Calculated properties

- Mg2HfZrTi2O10 (space group Cm): GGA-PBEsol formation energy from the elements -3.23 eV/atom
- Ti6CN5 (space group P2/m): SevenNet-l3i5 (machine-learned potential) formation energy from the elements -1.65 eV/atom
- Co2ZrSi2 (space group I4/mmm): DFT-LDA (remark: doubtful: it includes the strain energy of another functional's geometry) formation energy from the elements -0.85 eV/atom
- MgCd2Zn2HgO6 (space group Cm): PBE+D4 (remark: doubtful: it includes the strain energy of another functional's geometry) formation energy from the elements -1.32 eV/atom
- In4Ga2Se5S (space group Cm): PBE+D3(BJ) formation energy from the elements -0.53 eV/atom
- InGa2Sb2As (space group P3m1): PET-OMat-S (machine-learned potential) formation energy from the elements -0.13 eV/atom
- ZrTe5 (space group Cmcm), sheet, 1 layer: rev-vdW-DF2 formation energy from the elements -0.41 eV/atom
- In4SbAsP2 (space group P-42m): PET-OMAD-S (machine-learned potential) formation energy from the elements -0.14 eV/atom
- SnPbSi2CGe3 (space group Pm): r²SCAN formation energy from the elements 0.37 eV/atom
- ScAlSb2 (space group R3m): PET-OMAD-S (machine-learned potential) formation energy from the elements -0.21 eV/atom
- In4Ga2P3As3 (space group Cm): r²SCAN (remark: doubtful: it includes the strain energy of another functional's geometry) formation energy from the elements -0.39 eV/atom
- Ga3P2As (space group P3m1): GGA-PBE (remark: doubtful: it includes the strain energy of another functional's geometry) formation energy from the elements -0.34 eV/atom